Computed values

| Crystal | Space group | Case | Method | Electron affinity [eV] |
|---|---|---|---|---|
| (1 0 0) monoclinic ordered In0.5Ga0.5S surface | #15 | 11.7 Å thick film | HISS | 5.04 |